Ca3LaP3 (P213, cubic) by r2SCAN shifted to the HSE06 gap -> linear absorption coefficient (direct transitions, 589 nm) 5.9 per μm, theoretical maximum power conversion efficiency of a 0.5 μm thick solar cell from direct absorption 24.4 %
MgTaIrZn (F-43m) by r2SCAN shifted to the HSE06 gap -> linear absorption coefficient (direct transitions, 589 nm) 98 per μm, theoretical maximum power conversion efficiency of a 0.5 μm thick solar cell from direct absorption 2.8 %
Na2HgI4 (Fd-3m) by r2SCAN+rVV10 shifted to the HSE06 gap -> linear absorption coefficient (direct transitions, 589 nm) 0.00 per μm, theoretical maximum power conversion efficiency of a 0.5 μm thick solar cell from direct absorption 16.4 %
Cs2TeAt6 (Fm-3m, cubic) by r2SCAN shifted to the HSE06 gap+SOC -> linear absorption coefficient (direct transitions, 589 nm) 28 per μm, theoretical maximum power conversion efficiency of a 0.5 μm thick solar cell from direct absorption 17.7 %